Calculated properties

Crystal & Symmetry & System & Method & Remark & Result \\
\hline
CoAuCu & P3m1, #156 & biaxial ε$_{∥}$ = +3%, (11$\bar{2}$0) plane & GGA-PBEsol & without LO-TO splitting & highest zone-center phonon frequency 225 cm-1 \\
BaSrMnWO₆ & F4̄3m, cubic & - & HSE & doubtful: the cell and its end members may not have kept one structure & energy of mixing from Ba2MnWO6 and Sr2MnWO6 in the Fm-3m structure 4.884 meV/atom \\
LiLaTe$_{2}$ & R$\bar{3}$m, #166 & - & PBEsol+D3(BJ) & - & calculated band gap 1.06 eV \\
AgGeP & R3m, #160 & - & r²SCAN & - & lowest optical phonon at the zone centre (negative if imaginary) 69.55 cm⁻¹ \\